## α-cristobalite SiO2(101) with 4.9 single silanols per nm², band of the O-H stretch of hydrogen-bonded OH bonded to Si (the lower in wavenumber of 2 such; one mode per cell) at the reacting site after the step Hf-O-H* + AlMe3 → Hf-O-AlMe2* + CH4 (earlier: HfCl4 binds at O-H and loses Cl as HCl, then H2O replaces the grafted group's Cl with OH, releasing HCl (three times)), 1.6 nm² cell
r2SCAN+rVV10 results
remark: the product may have lower forms
average interatomic distance in the bonds that stretch: 0.995 Å
Cartesian harmonic force constant k coupling the two atoms along their bond: 34.7 eV/Å²
hydrogen-bonded H···O separation: 1.67 Å

## β-Si3N4(0001) with 6.0 NH2 and 6.0 NH per nm², band of the Si-N stretch of NH2 bonded to Si (2 modes per cell) at the reacting site after the step N-H* + Mo(NtBu)2(NMe2)2 → N-Mo(NtBu)2(NMe2)* + HNMe2, 1.5 nm² cell
r2SCAN+rVV10 results
remark: the product may have lower forms
average interatomic distance in the bonds that stretch: 1.722 Å
Cartesian harmonic force constant k coupling the two atoms along their bond: 20.7 eV/Å²
fraction of the band's vibrational character from the assigned motion: 77 %

## InGaZnO4 (amorphous, surface OH: 6.9 nm⁻²), band of the W-F stretch of F bonded to W (the higher in wavenumber of 2 such; one mode per cell) at the reacting site after the step O-H* + O-WF5* → (O)2WF4* + HF (earlier: WF6 binds at O-H and loses F as HF), lateral cell size 1.2 nm²
r2SCAN+rVV10 results
remark: one small patch, and a learned potential made the glass; the product may have lower forms
average interatomic distance in the bonds that stretch: 1.853 Å
Cartesian harmonic force constant k coupling the two atoms along their bond: 27.1 eV/Å²

## bare buckled-dimer Si(100)-p(2×2) surface, band of the antisymmetric N-C stretch of CH3 bonded to N (mixed with the bend of CH bonded to two C and Hf; rock of CH3 bonded to N; the 3rd highest in wavenumber of 3 such; one mode per cell) at the reacting site after the step HfCp(NMe2)3 → Hf(C5H5)(NMe2)2* + NMe2*, lateral cell size 1.2 nm²
PBEsol results
remark: the product may have lower forms
average interatomic distance in the bonds that stretch: 1.473 Å